Computed values

Ag₂CdGeSeSTe₂ (space group Cm); r2SCAN meta-GGA; average Ag-site bond length (4 nearest neighbors): 2.685 Å
Sr₂ThAg₂S₅ (space group C2/m); HSE06 hybrid DFT; average Ag-site bond length (4 nearest neighbors): 2.602 Å
YCuAg (space group C2/m); r2SCAN meta-GGA; average Ag-site bond length (4 nearest neighbors): 2.765 Å
Ag₂CdSnSeSTe₂ (space group Cm); r2SCAN meta-GGA; average Ag-site bond length (4 nearest neighbors): 2.694 Å